Calculated properties

Calculations on a (11-20) slab of gadolinium scandium oxide GdScO3 (P63/mmc) (GdScO3 termination above GdScO3, from the bulk band edges) with HSE06 hybrid DFT yield a CBM depth below vacuum of 1.00 eV.
With HSE06 hybrid DFT, we obtain for the (101) surface of Ga2SnTe (I-42d) (ending in half a plane of Ga over Te, from the bulk band edges) a CBM depth below vacuum of 3.97 eV.
With HSE06 hybrid DFT, we obtain for C6H5Br3Se(010) (C2/c) (2 H termination above 2 H, 4 C, C2H2, C2H2 and 4 C, from the bulk band edges) a CBM depth below vacuum of 3.24 eV.
With HSE06 hybrid DFT, we obtain for the (001) surface of La2CuS4 (P21/c) (ending in S over La, from the bulk band edges) a CBM depth below vacuum of 2.04 eV.
With HSE06 hybrid DFT, we obtain for the (0001) surface of Ca4GeSi (R-3m) (ending in Ca over Si, from the bulk band edges) a CBM depth below vacuum of 2.11 eV.
With r2SCAN meta-GGA, we obtain for a (110) slab of strontium indium fluoride SrInF5 (C2/c) (F termination above F and F, from the bulk band edges) a CBM depth below vacuum of 5.53 eV.
Calculations on a (11-1) slab of sodium copper fluoride Na2CuF4 (P21/c) (NaF termination above F, F, NaF and 2 Cu, from the bulk band edges) with HSE06 hybrid DFT yield a CBM depth below vacuum of 2.58 eV.
Calculations on a (210) slab of bismuth fluoride BiF5 (I4/m) (2 F (out of BiF5) termination above BiF3 (out of BiF5) and BiF5, from the bulk band edges) with r2SCAN+rVV10 yield a CBM depth below vacuum of 8.31 eV.
Calculations on a (101) slab of thallium tantalum sulfide TlTaS3 (Pnma) (Tl (out of TlS2) termination above S, Tl, 2 S (out of TlS2) and Ta, from the bulk band edges) with r2SCAN meta-GGA yield a CBM depth below vacuum of 3.94 eV.
With HSE06 hybrid DFT, we obtain for rock-salt MnO(100) (MnO termination above MnO, from the bulk band edges) a CBM depth below vacuum of 1.81 eV.
With HSE06 hybrid DFT, we obtain for a (100) slab of aluminum tin oxide Al4SnO7 (Pmn21) (a half layer of SnO termination above AlO, from the bulk band edges) a CBM depth below vacuum of 2.08 eV.
Calculations on the (100) surface of Li3Ba2TaN4 (C2/c) (ending in Li over Ba, from the bulk band edges) with r2SCAN meta-GGA yield a CBM depth below vacuum of -0.11 eV.
Calculations on the (011) surface of Sr2P2S6 (P21/c) (ending in SrS over 2 S, from the bulk band edges) with HSE06 hybrid DFT yield a CBM depth below vacuum of 1.89 eV.
Calculations on ordered GaSb0.5As0.5(101) (I-42d) (a half layer of Ga termination above Sb, from the bulk band edges) with HSE06 hybrid DFT yield a CBM depth below vacuum of 3.90 eV.
With HSE06 hybrid DFT, we obtain for Ag2Te4O11(010) (P-1) (a half layer of O termination above a half layer of O and O, from the bulk band edges) a CBM depth below vacuum of 5.34 eV.
Calculations on the (11-1) surface of CuGaSeS (Cc) (ending in Se over Ga, Se and Ga, from the bulk band edges) with r2SCAN meta-GGA yield a CBM depth below vacuum of 4.23 eV.
Calculations on alpha-LiNbWO6(100) (3 O termination above LiNbW, from the bulk band edges) with r2SCAN meta-GGA yield a CBM depth below vacuum of 4.84 eV.
Calculations on Na2Cu2Si4O11(010) (P-1) (Na termination above O and Si, from the bulk band edges) with HSE06 hybrid DFT yield a CBM depth below vacuum of 1.86 eV.
Calculations on ordered BaZr0.5Ti0.5O3(110) (Fm-3m) (2 O termination above Ba2ZrTiO2, from the bulk band edges) with r2SCAN meta-GGA yield a CBM depth below vacuum of 3.65 eV.
With HSE06 hybrid DFT, we obtain for the (011) surface of BaCu2Si2O7 (Pnma) (ending in O over O and Si, from the bulk band edges) a CBM depth below vacuum of 3.30 eV.
With HSE06 hybrid DFT, we obtain for the (100) surface of Ca2O(SO4) (C2/m) (ending in O over 2 O, S, O, Ca and Ca, from the bulk band edges) a CBM depth below vacuum of 3.00 eV.
With HSE06 hybrid DFT, we obtain for a (11-3) slab of sodium lanthanum osmium oxide NaLa2OsO6 (P21/c) (O termination above 2 O, from the bulk band edges) a CBM depth below vacuum of 2.96 eV.
With r2SCAN+rVV10, we obtain for GeAsSe(100) (C2/m) (Se termination above As, from the bulk band edges) a CBM depth below vacuum of 4.33 eV.
With HSE06 hybrid DFT, we obtain for the (101) surface of α-NaNH2 (Fddd) (ending in H over Na, from the bulk band edges) a CBM depth below vacuum of 1.56 eV.
Calculations on the (001) surface of C7H14AgF3O3S4Si (P21) (ending in H over half a plane of H, H, C and 2 H, from the bulk band edges) with HSE06 hybrid DFT yield a CBM depth below vacuum of 0.70 eV.
With HSE06 hybrid DFT, we obtain for ordered SiSe1.5S0.5(20-1) (Cm) (Se termination above S, from the bulk band edges) a CBM depth below vacuum of 3.44 eV.
With HSE06 hybrid DFT, we obtain for a (0001) slab of scandium sulfide Sc2S3 (R-3) (a half layer of Sc termination above 3 S, from the bulk band edges) a CBM depth below vacuum of 2.32 eV.
With r2SCAN meta-GGA, we obtain for the (001) surface of Cu4In3AlSe8 (P1) (ending in Se over In and Se, from the bulk band edges) a CBM depth below vacuum of 4.79 eV.
Calculations on a (10-11) slab of gurimite (Ba3V2O8) (a half layer of Ba termination above Ba and O, from the bulk band edges) with HSE06 hybrid DFT yield a CBM depth below vacuum of 0.19 eV.
With r2SCAN+U, we obtain for a (110) slab of magnesium nickel tin oxide MgNiSnO4 (Imma) (a half layer of Mg termination above NiSnO4, from the bulk band edges) a CBM depth below vacuum of 3.42 eV.
With HSE06 hybrid DFT, we obtain for the (100) surface of LiAlSi (F-43m) (ending in LiAl over Si, from the bulk band edges) a CBM depth below vacuum of 3.00 eV.
Calculations on a (100) slab of strontium oxide SrO2 (Pnma) (SrO2 termination above SrO2, from the bulk band edges) with r2SCAN meta-GGA yield a CBM depth below vacuum of 1.19 eV.